Simulation summary

When Ba2Ni3Ga (space group Pmm2) is calculated with BEEF-vdW, the calculated energy gap is 0.00 eV.

We ran MN15 on BaScSiF (space group P4/nmm) and found that its calculated energy gap is 2.78 eV.

When HfRu2Sc2 (space group P-3m1, No. 164) is calculated with N12-SX, the calculated energy gap is 0.00 eV.

When Bi4Se5Te (space group Cm, No. 8) is calculated with LDA, the calculated energy gap is 0.22 eV.

We ran HSE on 4H-CSi (space group P6_3mc, No. 186) (+1.5% equibiaxial strain in (10-10)) and found that its calculated energy gap is 2.95 eV. Experimentally, unstrained CSi (4H, P63mc) has a band gap of 3.23 eV (300 K).

We ran GGA-PBEsol on Ta2W2MoN5 (space group P3m1) (+2.4% uniaxial strain along [0001]) and found that its calculated energy gap is 0.00 eV.

When BaMoO4 (space group Cmcm, No. 63) is calculated with HSE, the calculated energy gap is 5.53 eV. Experiment gives BaMoO4 (scheelite, I41/a) an optical gap of 4.3 eV (powder, solid-state synthesis at 900 C, crystallite size 154 nm, UV-Vis absorption).

When Au4Li (space group I4/mmm, No. 139) (lattice parameters set to Au4Cu values) is calculated with GGA-PBEsol, the calculated energy gap is 0.00 eV.

We ran r²SCAN on RbSeTl (space group R3m, No. 160) and found that its calculated energy gap is 1.74 eV.

When AsGaSSe3 (space group P1, No. 1) is calculated with GW (G0W0 from r2SCAN), the calculated energy gap is 1.71 eV.

When BaPdSi2Sn (space group I4mm, No. 107) (under +1.5% shear between [001] and [110]) is calculated with r²SCAN, the calculated energy gap is 0.00 eV.

We ran HSE on Al2O3 (space group Pnma, No. 62) and found that its calculated energy gap is 5.26 eV. Experimentally, Al2O3 (α, R-3c) has a band gap of 8.8 eV (300 K).